La2Al4Sn3Si [Amm2]; mBEEF (remark: doubtful: the cell and its end members may not have kept one structure); LaAl2Si2–LaAl2Sn2 mixing energy (I4/mmm endmembers as reference): 9.007 meV per atom